First-principles data

## splitting of SiHN(CH3)2* into N(CH3)2* and SiH* on the NbSi2(10-12) surface with silicon as the outermost layer
harmonic transition-state theory on r2SCAN+rVV10//rev-vdW-DF2 results
remark: the same calculation in rev-vdW-DF2 missed its lab check on barriers; the barrier may be too low, as DFT didn't follow the whole path
200 °C forward rate constant, log10(k/s⁻¹): 9.7
300 °C forward rate constant, log10(k/s⁻¹): 10.3
400 °C forward rate constant, log10(k/s⁻¹): 10.7
log10 of the reverse rate constant in s⁻¹ at 300 °C, per site at unit coverages: 6.1

## elementary step CHCC* → CH* + C2* over the Si termination of C49-TiSi2(021) indexed with a < c < b
harmonic transition-state theory on optB88-vdW//rev-vdW-DF2 results
remark: the same calculation in rev-vdW-DF2 missed its lab check on barriers
200 °C forward rate constant, log10(k/s⁻¹): -2.5
300 °C forward rate constant, log10(k/s⁻¹): 0.2
400 °C forward rate constant, log10(k/s⁻¹): 2.1
log10 of the reverse rate constant in s⁻¹ at 300 °C, per site at unit coverages: 1.7

## *BHF2 → *BF2 + *H over Mo(111)
harmonic transition-state theory on optB88-vdW//rev-vdW-DF2 results
remark: the same calculation in rev-vdW-DF2 missed its lab check on barriers; no saddle was found on the path
200 °C forward rate constant, log10(k/s⁻¹): 12.1
300 °C forward rate constant, log10(k/s⁻¹): 12.4
400 °C forward rate constant, log10(k/s⁻¹): 12.7
log10 of the reverse rate constant in s⁻¹ at 300 °C, per site at unit coverages: 10.8
log10 of the reactive sticking coefficient at 300 °C: 0.0

## reaction cyclo[C(CH(CH3)2)CHCH2C(CH3)CHCH]* → cymene* + H* on Ru(10-15), cymene: p-cymene
harmonic transition-state theory on optB88-vdW//rev-vdW-DF2 results
remark: the same calculation in rev-vdW-DF2 missed its lab check on barriers
200 °C forward rate constant, log10(k/s⁻¹): 8.2
300 °C forward rate constant, log10(k/s⁻¹): 9.0
400 °C forward rate constant, log10(k/s⁻¹): 9.6
log10 of the reverse rate constant in s⁻¹ at 300 °C, per site at unit coverages: 4.0

## the reaction SiF3I* → SiF3* + I* on Si-terminated tetragonal WSi2(112)
harmonic transition-state theory on rev-vdW-DF2 results
remark: this method missed its lab check on barriers
200 °C forward rate constant, log10(k/s⁻¹): 9.5
300 °C forward rate constant, log10(k/s⁻¹): 10.0
400 °C forward rate constant, log10(k/s⁻¹): 10.4
log10 of the reverse rate constant in s⁻¹ at 300 °C, per site at unit coverages: -2.9
log10 of the reactive sticking coefficient at 300 °C: -3.3

## the reaction cyclo[CH(SiH2)CHCHCHCH]* → (Cp)* + SiH2* on Si-terminated ZrSi2(021) (axes c < a < b)
harmonic transition-state theory on RPBE//rev-vdW-DF2 results
200 °C forward rate constant, log10(k/s⁻¹): 7.0
300 °C forward rate constant, log10(k/s⁻¹): 8.1
400 °C forward rate constant, log10(k/s⁻¹): 8.9
log10 of the reverse rate constant in s⁻¹ at 300 °C, per site at unit coverages: 4.9

## reaction MoO2Cl2* + H* → MoO2Cl* + HCl* on Si-terminated tetragonal MoSi2(112) precovered with 7.3 H per nm², surface cell area 1.24 nm²
harmonic transition-state theory on r2SCAN+rVV10//rev-vdW-DF2 results
remark: the same calculation in rev-vdW-DF2 missed its lab check on clean surfaces' barriers; the surface itself rearranges; the layer rearranges into a higher form than its reference, and a lower one may exist; an adsorbed state may be short-lived; it may split as it lands; the barrier may be far too high, as the path may not begin at the reactant's lowest pose; may be too fast, as any rise to the separated fragments isn't counted
log10 of the forward rate constant in site⁻¹ s⁻¹ at 200 °C and unit coverages: -14.5
log10 of the forward rate constant in site⁻¹ s⁻¹ at 300 °C and unit coverages: -9.6
log10 of the forward rate constant in site⁻¹ s⁻¹ at 400 °C and unit coverages: -6.2

## reaction hfac* + O* → CF3C(O)CC(CF3)O* + OH* on Ir(211), hfac: hexafluoroacetylacetonate
harmonic transition-state theory on optB88-vdW//rev-vdW-DF2 results
remark: the same calculation in rev-vdW-DF2 missed its lab check on barriers; a much lower path may exist
log10 of the forward rate constant in site⁻¹ s⁻¹ at 200 °C and unit coverages: -3.7
log10 of the forward rate constant in site⁻¹ s⁻¹ at 300 °C and unit coverages: -0.7
log10 of the forward rate constant in site⁻¹ s⁻¹ at 400 °C and unit coverages: 1.4
log10 of the reverse rate constant in s⁻¹ at 300 °C, per site at unit coverages: -0.6

## reaction Rh(acac)* + H* → Rh* + Hacac* on Rh(111), Hacac: acetylacetone (enol), acac: acetylacetonate
harmonic transition-state theory on r2SCAN+rVV10//rev-vdW-DF2 results
remark: the same calculation in rev-vdW-DF2 missed its lab check on barriers; the saddle is only one stage's, and another may be higher; DFT didn't follow the whole path; the slab's lower magnetic state isn't used
log10 of the forward rate constant in site⁻¹ s⁻¹ at 200 °C and unit coverages: 0.0
log10 of the forward rate constant in site⁻¹ s⁻¹ at 300 °C and unit coverages: 2.3
log10 of the forward rate constant in site⁻¹ s⁻¹ at 400 °C and unit coverages: 3.8
log10 of the reverse rate constant in s⁻¹ at 300 °C, per site at unit coverages: 6.9

## the reaction Al(CH3)3Br* → Al(CH3)3* + Br* on W(110)
harmonic transition-state theory on r2SCAN+rVV10//rev-vdW-DF2 results
remark: the same calculation in rev-vdW-DF2 missed its lab check on barriers; a bond is so stretched that an adsorbate may be little more than its pieces; no saddle, as the path falls straight to the products; further bonds break past the saddle
200 °C forward rate constant, log10(k/s⁻¹): 11.2
300 °C forward rate constant, log10(k/s⁻¹): 11.4
400 °C forward rate constant, log10(k/s⁻¹): 11.5

## CH3C(CH3)NCH* dissociation to CH3C(CH3)NC* + H* on the NiSi(111) surface exposing both Ni and Si
harmonic transition-state theory on optB88-vdW//rev-vdW-DF2 results
remark: the same calculation in rev-vdW-DF2 missed its lab check on barriers
200 °C forward rate constant, log10(k/s⁻¹): 0.0
300 °C forward rate constant, log10(k/s⁻¹): 2.1
400 °C forward rate constant, log10(k/s⁻¹): 3.7
log10 of the reverse rate constant in s⁻¹ at 300 °C, per site at unit coverages: 2.2

## reaction CuCl* → Cu* + Cl* on Al-terminated θ-CuAl2(001) precovered with 3.4 CH3CH(CH2)CH3 per nm², surface cell area 1.46 nm²
harmonic transition-state theory on rev-vdW-DF2 results
remark: this method missed its lab check on clean surfaces' barriers; the surface itself rearranges; the layer rearranges into a higher form than its reference, and a lower one may exist; no saddle, as the path falls straight to the products
200 °C forward rate constant, log10(k/s⁻¹): 10.2
300 °C forward rate constant, log10(k/s⁻¹): 10.5
400 °C forward rate constant, log10(k/s⁻¹): 10.7
log10 of the reverse rate constant in s⁻¹ at 300 °C, per site at unit coverages: 5.0
log10 of the unblocked reaction probability per gas-surface encounter at 300 °C (no blocking by the layer): 0.0

## the reaction CH3CHCH* → CH2CHCH* + H* on Al/Ni-terminated NiAl(110)
harmonic transition-state theory on RPBE//rev-vdW-DF2 results
200 °C forward rate constant, log10(k/s⁻¹): -1.4
300 °C forward rate constant, log10(k/s⁻¹): 1.1
400 °C forward rate constant, log10(k/s⁻¹): 2.8
log10 of the reverse rate constant in s⁻¹ at 300 °C, per site at unit coverages: 5.0

## the reaction Mo(CO)6* → Mo(CO)5* + CO* on Si-terminated Mo3Si(110)
harmonic transition-state theory on optB88-vdW//rev-vdW-DF2 results
remark: the same calculation in rev-vdW-DF2 missed its lab check on barriers
200 °C forward rate constant, log10(k/s⁻¹): 4.1
300 °C forward rate constant, log10(k/s⁻¹): 5.4
400 °C forward rate constant, log10(k/s⁻¹): 6.4
log10 of the reactive sticking coefficient at 300 °C: -6.9

## reaction Sc(Cp)* → Sc(cyclo[CCHCHCHCH])* + H* on Al/Sc-terminated Al3Sc(111) precovered with 13.8 Al per nm², surface cell area 1.16 nm²
harmonic transition-state theory on rev-vdW-DF2 results
remark: this method missed its lab check on clean surfaces' barriers
200 °C forward rate constant, log10(k/s⁻¹): -3.0
300 °C forward rate constant, log10(k/s⁻¹): -0.3
400 °C forward rate constant, log10(k/s⁻¹): 1.6

## elementary step NH2NH* → NH2* + NH* on TiN(100) with mixed N/Ti termination
harmonic transition-state theory on r2SCAN+rVV10//rev-vdW-DF2 results
remark: the same calculation in rev-vdW-DF2 missed its lab check on barriers
200 °C forward rate constant, log10(k/s⁻¹): 5.2
300 °C forward rate constant, log10(k/s⁻¹): 6.7
400 °C forward rate constant, log10(k/s⁻¹): 7.8
log10 of the reverse rate constant in s⁻¹ at 300 °C, per site at unit coverages: -3.1

## the reaction Ru(C6H6)* → Ru* + C6H6* on Ru/Si-terminated CsCl-type RuSi(110)
harmonic transition-state theory on RPBE//rev-vdW-DF2 results
remark: only an estimate, as no saddle converged
200 °C forward rate constant, log10(k/s⁻¹): -9.1
300 °C forward rate constant, log10(k/s⁻¹): -5.2
400 °C forward rate constant, log10(k/s⁻¹): -2.5
log10 of the reverse rate constant in s⁻¹ at 300 °C, per site at unit coverages: 13.1

## dissociation of adsorbed SiHCl3 into adsorbed SiCl3 and an adsorbed H atom on Ni-terminated δ-Ni2Si(100) (axes b < a < c)
harmonic transition-state theory on rev-vdW-DF2 results
remark: this method missed its lab check on barriers; it probably has a faster way to split
200 °C forward rate constant, log10(k/s⁻¹): 12.9
300 °C forward rate constant, log10(k/s⁻¹): 13.0
400 °C forward rate constant, log10(k/s⁻¹): 13.0
log10 of the reverse rate constant in s⁻¹ at 300 °C, per site at unit coverages: 10.5
log10 of the reactive sticking coefficient at 300 °C: 0.0

## step in which adsorbed AlH3Br and adsorbed TaBr4 react to give adsorbed TaHBr4 and adsorbed AlH2Br on Al-terminated Al3Ta(110)
harmonic transition-state theory on RPBE//rev-vdW-DF2 results
log10 of the forward rate constant in site⁻¹ s⁻¹ at 200 °C and unit coverages: 2.2
log10 of the forward rate constant in site⁻¹ s⁻¹ at 300 °C and unit coverages: 4.1
log10 of the forward rate constant in site⁻¹ s⁻¹ at 400 °C and unit coverages: 5.5
log10 of the reverse rate constant in s⁻¹ at 300 °C, per site at unit coverages: 4.3

## the reaction N2* → 2 N* on Si-terminated CoSi2(111) precovered with 16.1 Si per nm², 1.12 nm² cell
harmonic transition-state theory on RPBE//rev-vdW-DF2 results
remark: the surface itself rearranges
200 °C forward rate constant, log10(k/s⁻¹): -17.3
300 °C forward rate constant, log10(k/s⁻¹): -12.8
400 °C forward rate constant, log10(k/s⁻¹): -9.5
log10 of the reactive sticking coefficient at 300 °C: -26.4

## the reaction Si2H6* + F* → SiH3SiH2* + HF* on Si-terminated PtSi(011) (axes b < a < c)
harmonic transition-state theory on optB88-vdW//rev-vdW-DF2 results
remark: the same calculation in rev-vdW-DF2 missed its lab check on barriers; only an estimate, as no saddle converged
log10 of the forward rate constant in site⁻¹ s⁻¹ at 200 °C and unit coverages: -0.8
log10 of the forward rate constant in site⁻¹ s⁻¹ at 300 °C and unit coverages: 1.5
log10 of the forward rate constant in site⁻¹ s⁻¹ at 400 °C and unit coverages: 3.0
log10 of the reverse rate constant in s⁻¹ at 300 °C, per site at unit coverages: 9.2

## the reaction cyclo[CH(SiH3)CHCHCHCH]* → (Cp)* + SiH3* on Sc/Si-terminated ScSi(010) (axes c < a < b)
harmonic transition-state theory on optB88-vdW//rev-vdW-DF2 results
remark: the same calculation in rev-vdW-DF2 missed its lab check on barriers; the program warned about an electronic state
200 °C forward rate constant, log10(k/s⁻¹): 9.0
300 °C forward rate constant, log10(k/s⁻¹): 9.7
400 °C forward rate constant, log10(k/s⁻¹): 10.3